According to PBEsol, a TiHfN2(110) slab [P4/mmm] (d_slab = 6.6 Å) has an average DOS within approximately ±0.2 eV of the Fermi level of 0.413 states/eV per atom.
According to LDA, the (11-20) surface of Ti2ZrCN2 [P3m1] (4.6 Å film) has an average DOS within approximately ±0.2 eV of the Fermi level of 0.369 states/eV per atom.
At the PBE level, a C40 niobium disilicide(0001) slab (d_slab = 8.8 Å) shows an average DOS within approximately ±0.2 eV of the Fermi level of 0.807 states/eV per atom.
At the PBE level, the (100) surface of NiSi2 [I4/mcm] (5.5 Å film) shows an average DOS within approximately ±0.2 eV of the Fermi level of 0.287 states/eV per atom.